Simulation summary

| formula | system | method | remark | transition level above valence band of Si0.75Ge0.25 (-1/-2) [eV] |
|---|---|---|---|---|
| interstitial O near the interface of SiO2 on Si0.75Ge0.25(001) strained to Si | interface 2, 3.7 Å into a-SiO2, charge 0: bonded to 1 O + 1 Si, charge -2: bonded to 2 Si | HISS | one site in one model; the defect moves or rebonds away from this site; its depth differs with its charge; the same calculation in HSE06 missed its lab check | 0.89 |